- VRh3 [Pm-3m]: r²SCAN+rVV10 density of states within about 0.2 eV of the Fermi level 0.548 states/eV per atom, mean Fermi velocity 5.130 10⁵ m/s
- UAuCu$_4$ [F$\bar{4}$3m, #216]: PBEsol+SOC (remark: not the ground state; doubtful) density of states within about 0.2 eV of the Fermi level 1.607 states/eV per atom
- V$_3$PtN [Pm$\bar{3}$m, #221]: DFT-r2SCAN density of states within about 0.2 eV of the Fermi level 0.898 states/eV per atom, shear modulus (Hill average) 121.9 GPa, Young's modulus (Hill average) 317.6 GPa, elastic constant C11 448.2 GPa, elastic constant C12 177.9 GPa, elastic constant C44 113.8 GPa
- Sc4PtCo2Ga [R-3m]: TM density of states within about 0.2 eV of the Fermi level 0.415 states/eV per atom, spin polarisation near the Fermi level 23.30 %, largest spin moment on one atom 1.290 μB
- SrRu$_2$Ge$_2$ [I4/mmm, #139]: DFT (LDA) density of states within about 0.2 eV of the Fermi level 0.512 states/eV per atom
- Ir$_2$SnB$_2$ [I4/mmm, #139]: DFT-PBEsol density of states within about 0.2 eV of the Fermi level 0.303 states/eV per atom
- TiSn3Se8, sheet, on the lattice of ZrSn3Se8: DFT-PBEsol density of states within about 0.2 eV of the Fermi level 0.164 states/eV per atom
- NiCu$_5$ [Cmmm, #65]: DFT-PBEsol density of states within about 0.2 eV of the Fermi level 0.385 states/eV per atom
- Y$_2$NBi [P4/nmm, #129]: DFT-PBEsol density of states within about 0.2 eV of the Fermi level 0.118 states/eV per atom
- InGaNSb [P3m1, #156], under an applied pressure of 3 GPa: DFT-PBEsol density of states within about 0.2 eV of the Fermi level 0.295 states/eV per atom
- HfZr$_3$Sb$_2$P$_2$ [P3m1, #156]: DFT (LDA) density of states within about 0.2 eV of the Fermi level 0.250 states/eV per atom
- GaBSi4As2 [I-4]: DFT-PBEsol density of states within about 0.2 eV of the Fermi level 0.041 states/eV per atom